Hf (space group P63/mmc, no. 194), Y substituting for Hf at the I2 intrinsic stacking fault on (0001); r2SCAN; distance from Y to its nearest atom (on the site nearest the fault plane) 3.204 Å; distance from Y to its nearest atom (far from the fault) 3.186 Å; relaxation volume (far from the fault) 7.0 Å³
interstitial Y in amorphous Si3N4, charge state q = 0, lowest-energy site per supercell, averaged over supercells; r2SCAN (remark: this method missed its lab check; a learned potential made the glass; the guest binds to a flaw of the glass in some cells; an electronic state is unsure; charge or spin leaves the guest in some cells); distance from Y to its nearest atom 2.21 Å
an extra Y atom in hydrogenated amorphous silicon nitride (SiN:H) with 20% H, charge +1, mean over cells' lowest sites; r2SCAN (remark: this method missed its lab check; the glass is a bond-switching model); distance from Y to its nearest atom 2.27 Å
Cu (space group Fm-3m, no. 225), substitutional Y (Cu site) at the 1/2⟨110⟩ dislocation of 60° character, b = 1/2⟨110⟩, line direction ⟨110⟩, slip plane (111), defect spacing of 7.6 Å along the line; PBEsol; distance from Y to its nearest atom (at the core) 2.61 Å; Löwdin charge of Y (at the core) -0.71 e; distance of its best site from the core's centre 3.4 Å; excess Voronoi volume of its best site in the clean core 5.9 %